Computed values

1. trigonal RbAg2FeV2O8 (P-3, trigonal): r²SCAN+U phonon frequency with the largest IR intensity 729 cm^-1, integrated intensity of the strongest infrared band 6853 km/mol per formula unit, total integrated infrared absorption intensity per unit volume 70.74 km/mol per Å³, IR intensity ratio I_max/ΣI 50 %, highest zone-centre vibrational wavenumber excluding the longitudinal-optical (LO) shift 925 cm^-1